Simulation summary

compound & space group & system & theory & remark & result \\
\hline
gas-phase electron collision with CH$_2$=CF that yields a singly charged atomic fluorine cation, neutral CH$_2$C and 2 free electrons & - & parent molecule: 1-fluorovinyl radical & r2SCAN-D4//ωB97X-D3(BJ) & not checked against measurements & thermodynamic threshold (T = 0 K) 21.82 eV \\
gas-phase dissociative electron attachment e⁻ + BCl3(NCMe) → BCl2(NCMe) + Cl⁻ & - & NCMe: acetonitrile & CCSD(T)//ωB97X-D3(BJ) & not checked against measurements & thermodynamic threshold (T = 0 K) 0.21 eV \\
vacant O site near the boundary between non-crystalline Al$_2$O$_3$ and non-crystalline In$_3$GaZn$_2$O$_8$ & - & 4.2 Å into the amorphous In3GaZn2O8 from interface 2, at a site bonded to 3 In & HSE06 hybrid DFT & one site in one model; a metastable level; the glass itself may hold the carrier; this method missed its lab check & +1/0 trap level above the valence band edge of amorphous In$_3$GaZn$_2$O$_8$ 1.97 eV; trap depth below the conduction band of amorphous In$_3$GaZn$_2$O$_8$, +1/0 transition 0.29 eV; +1/0 trap level above the valence band edge of amorphous Al$_2$O$_3$ 2.45 eV; trap depth below the conduction band of amorphous Al$_2$O$_3$, +1/0 transition 2.99 eV \\
beta-Ga2O3 & C2/m & Mn on Ga's site, in its lowest form at each charge & HSE06 hybrid DFT & not checked against measurements & charge-state transition level (0/1-) referenced to the VBM 3.37 eV; rate of change with pressure of E$_T$ − E$_V$ for the (0/-1) level 38 meV/GPa; pressure coefficient of E$_C$ − ε(0/-1) 9 meV/GPa \\